First-principles data

When the aqueous half-reaction [MoO3F(OH)]²⁻ + H2O + e⁻ ⇌ [MoO2F(OH)3]³⁻ is calculated with PBE0-D3(BJ)/SMD//B3LYP-D4 with no outer waters and a literature proton hydration energy (remark: the same calculation in ωB97M-V/SMD missed its lab check; the method's mean absolute error on like measurements is 0.38 V), the standard reduction potential vs SHE is -2.03 V.
We ran r²SCAN+rVV10//rev-vdW-DF2 on CH2C(C)C(C)CH2O* dissociation to CH2C(C)C(C)CH2* + O* on O/Ru(0001) with an initial coverage of 11.8 O atoms/nm² (1.02 nm² of surface per periodic cell) (remark: the same calculation in rev-vdW-DF2 missed its lab check on clean surfaces' barriers) and found that its activation barrier from the adsorbed reactant is 0.84 eV, its reverse activation barrier from the separately adsorbed products is 1.62 eV and its energy of the transition state less that on the clean surface, both relative to the gas is 3.65 eV.
When the dissociation of CHC* into C2* and H* on N-terminated ε-TaN(10-11) is calculated with rev-vdW-DF2 (remark: this method missed its lab check), the activation barrier from the adsorbed reactant is 0.94 eV.
We ran PW6B95-D3(BJ)//ωB97X-D3(BJ) on an intermediate of the gas-phase ligand exchange MoOF4 + Al(CH3)2Cl → MoOClF3 + Al(CH3)2F (singlet, with both the old and the new bonds) (remark: not checked against measurements) and found that its enthalpy at 298 K relative to the separated reactants is -102.9 kJ/mol.
When an H atom (of a hydroxyl; nearest O at 0.970 and 2.08 Å; its O has In at 2.14 Å (which has 6 O), In at 2.45 Å (6 O)) at interstitial H (charge -1; as a hydroxyl; nearest metals Zn at 2.5 Å, In at 2.7 Å, Ga at 2.9 Å, In at 3.0 Å and In at 3.0 Å) in melt-quenched amorphous InGaZnO4 (quench rate 270 K/ps) is calculated with r2SCAN meta-GGA (remark: such values missed their lab check, which had only other elements; a learned potential made the glass; it may ionize in a larger cell; metals trap two of the electrons, and in HSE06 such forms are almost never as stable as charge +1), the quadrupole coupling C_Q of ²H is 0.281 MHz and the field-gradient asymmetry η is 0.03.
When the B_Al–Li_Al complex in aluminum nitride (most stable configuration of each charge state) is calculated with DD-r²SCAN (remark: not checked against measurements), the relaxation volume (charge -2, Fermi level at the valence band top) is -5.9 Å³, the relaxation volume (charge -2, Fermi level at the conduction band bottom) is -19.9 Å³, the slope of the formation energy with tensile biaxial strain in the (001) plane (charge -2, Fermi level at the valence band top) is -132 meV/%, the slope of the formation energy with tensile strain under uniaxial stress along [100] (charge -2, Fermi level at the valence band top, minimum over orientations) is -72 meV/% and the slope of the formation energy with tensile strain under uniaxial stress along [100] (charge -2, Fermi level at the valence band top, maximum over orientations) is -28 meV/%.
We ran HSE06 on r²SCAN geometries on an O atom (bonded to 3 In and 1 Zn; to 3 In without the defect; 2.52 Å from the defect) at an O vacancy (charge +2; the missing O was bonded to 3 In and 1 Zn; nearest metals Zn at 2.1 Å, In at 2.5 Å, In at 2.8 Å, In at 2.9 Å and Zn at 3.2 Å) in amorphous indium gallium zinc oxide with an atomic ratio of In:Ga:Zn = 5:1:3 (remark: such values missed their lab check; a learned potential made the glass; includes a lasting rearrangement of the glass) and found that its quadrupole coupling C_Q of ¹⁷O is 3.59 MHz.
We ran rev-vdW-DF2//r²SCAN+rVV10 on the reaction SiH2(NEt2)2 → SiH(NEt2)2* + H* (SiH2(NEt2)2 = bis(diethylamino)silane) at a full inhibitor layer of (dimethylamino)trimethylsilane (bound by SiMe3(NMe2) → SiC5H14N* + ½ H2; 2.0 per nm²), less one molecule per cell, on bare (110) face of molybdenum (cell footprint 1.54 nm²) (remark: not checked against measurements) and found that its transition-state energy (relative to the separated reactants) is -2.94 eV, its activation barrier (from the adsorbed state) is 0.11 eV and its reaction energy (from the separated reactants to the adsorbed products) is -3.28 eV.